Computed values

* BeIn2I4 (space group P21, #4): r²SCAN+rVV10 atomic volume 36 Å³ per atom
* LaPd5Ge2 (space group Immm, #71): DFT-r2SCAN shortest Pd–Ge bond length 2.43 Å, shortest La–Ge bond length 3.21 Å
* NiGa(BO3)2 (space group P-1, #2): r²SCAN+U E(VB) − E(VB−1) in the spin channel of the valence-band maximum 0.14 eV
* LaYS2 (space group R-3m, #166): DFT-r2SCAN ⟨q_Bader⟩(La) 1.47 e, ⟨q_Bader⟩(Y) 1.81 e, ⟨q_Bader⟩(S) -1.64 e
* YNi5Al7 (space group Imm2): DFT-r2SCAN real part ε_1 of the complex permittivity for 633 nm light -1.0, optical dielectric constant (imaginary part, 633 nm) 16
* La4TeSeS2 (space group P2/m): r²SCAN+rVV10 atomic volume 28 Å³ per atom
* NaCaTmF6 (space group P3, #143): r²SCAN shifted to the HSE06 gap long-wavelength limit of the optical refractive index n_∞ 1.49, optical permittivity ε_opt 2.23, n at 589 nm 1.50, Δn (long-wavelength limit) 0.010, optical birefringence at 589 nm 0.010, Abbe number V_d 110
* Mn3Rh4Ge (space group I4/mmm): DFT-r2SCAN modulus of rigidity 93.1 GPa, Young modulus 239 GPa, Poisson's ratio σ 0.28, theoretical density 9.73 g/cm3, bulk modulus B 185 GPa, universal anisotropy index A^U 0.12
* Ag2InAsSe4 (space group P1, #1): r²SCAN+rVV10 Pugh ratio (K/G) 2.33, longitudinal sound velocity 3.13 km s⁻¹, shear wave velocity 1.64 km s⁻¹, average elastic wave velocity v_m 1.83 km s⁻¹, T_Debye 193 K, theoretical minimum κ_L 0.44 W/(m K)
* K2CdZn2S4 (space group C2/m, #12): DFT-r2SCAN atomic volume 23 Å³ per atom
* FeRh8Pt2 (space group C2/m, #12): DFT-r2SCAN E_f -0.1 eV per atom
* TaNb6Bi (space group Pm-3, #200): DFT-r2SCAN density of states at the Fermi energy including spin-orbit interaction 0.50 per eV per atom